First-principles data

GGA-PBEsol gives C_{i} in Ge-I (+1 charge state with 1 unpaired e⁻) (remark: rough, as its electronic state depends on the k-points) a distance from C to Ge (the nearest Ge) of 1.87 Å and a distance from C to Ge (the 2nd to 3rd nearest Ge) of 1.94 Å.
HSE gives C_{O} in rutile GeO2 (space group P42/mnm, tetragonal) (uncharged) a distance from C to Ge (the 3 nearest Ge) of 1.95 Å and a stretching force constant between C and Ge (the 3 nearest Ge) of 14.5 eV/Å².